Calculated properties

| crystal | symmetry | system | experiment | theory | remark | result |
|---|---|---|---|---|---|---|
| K<sub>2</sub>TaNbO<sub>6</sub> | #123 | - | - | optB86b-vdW | doubtful: it includes the strain energy of another functional's geometry | ΔH<sub>f</sub> -2.85 eV atom⁻¹ |
| chalcopyrite CuBS<sub>2</sub>(110) slab | - | 5.3 Å thin film | - | PBE | - | surface energy per unit area 0.25 J/m² |
| SrCu<sub>2</sub>Sb<sub>2</sub> | #129 | gold on the copper site (Au<sub>Cu</sub>) (5-fold site), 25% Au doping | - | PBEsol | - | DOS near E<sub>F</sub> (about ±0.4 eV) 0.285 states/eV per atom |
| silica (SiO<sub>2</sub>) | - | slab model of the (001) surface, thickness ≈ 9 Å, S substituted for the outermost O | - | r2SCAN | - | electron affinity 3.95 eV |
| Ge<sub>2</sub>Si | #12 | manganese on the silicon site (Mn<sub>Si</sub>) (next to 4 Ge), 25% Mn doping | - | SCAN | - | total magnetic moment per cell 3.073 Bohr magnetons; largest single-site spin moment (m<sub>max</sub>) 3.527 Bohr magnetons |
| WMoGe2Si2 | Cmmm | - | - | r2SCAN | - | DOS near E<sub>F</sub> (about ±0.4 eV) 0.148 states/eV per atom |
| Hf<sub>2</sub>ZrTiO<sub>8</sub> | #121 | neutral missing hafnium atom (v<sub>Hf</sub>), 24-atom host supercell | - | PBE | - | total magnetic moment per cell 1.999 Bohr magnetons; largest single-site spin moment (m<sub>max</sub>) 0.531 Bohr magnetons |
| boron nitride (BN) | #42 | - | BN (phase not stated): density = 2.3 g/cm³ (ceramic, 298 K) | rev-vdW-DF2 | - | lattice constant a 2.514 Å; lattice parameter b 6.597 Å; c 4.348 Å; ρ 2.286 g cm⁻³; mean nearest-neighbour distance 1.450 Å; mean spacing of neighbouring layers 3.299 Å |
| In<sub>9</sub>AlGa<sub>2</sub>As<sub>12</sub> | #8 | - | - | PBE+D3(BJ) | - | ΔH<sub>f</sub> -0.19 eV atom⁻¹ |
| TiSnS<sub>4</sub>(110) slab | #74 | 10.0 Å thin film | - | PBE | doubtful: it includes the strain energy of another functional's geometry | surface energy per unit area 0.26 J/m² |
| trititanium pentoxide (Ti<sub>3</sub>O<sub>5</sub>) | #63 | - | Ti3O5 (β): formation enthalpy = -585 kcal/mol (298 K) | PBE | doubtful: it includes the strain energy of another functional's geometry | ΔH<sub>f</sub> -2.97 eV atom⁻¹ |
| LiSbSeS | Cc | - | - | PBEsol | - | calculated E<sub>g</sub> 0.00 eV |
| PtPdNi<sub>2</sub>SiGe<sub>3</sub> | #6 | - | - | LDA | doubtful: it includes the strain energy of another functional's geometry | energy relative to the composition-weighted average of PtPdNi<sub>2</sub>Si<sub>4</sub> and PtPdNi<sub>2</sub>Ge<sub>4</sub> in their Pm forms 11.31 meV atom⁻¹ |
| Pb<sub>2</sub>SeTe(11-20) slab | #166 | 6.7 Å thin film | - | PBEsol | - | mean nearest-neighbour distance 3.021 Å; z<sub>max</sub> − z<sub>min</sub> of the slab's atomic positions 4.530 Å; minimum atomic pair distance r<sub>min</sub> 2.961 Å |
| indium(I) iodide (InI) | #63 | freestanding sheet, number of layers: 2 | - | rev-vdW-DF2 | - | calculated E<sub>g</sub> 1.75 eV |
| Zn2SSe | P3m1 | - | - | r2SCAN | - | calculated widest gap in the density of states around E<sub>F</sub> 2.006 eV; calculated energy of the lowest unoccupied state relative to the highest occupied state 2.006 eV |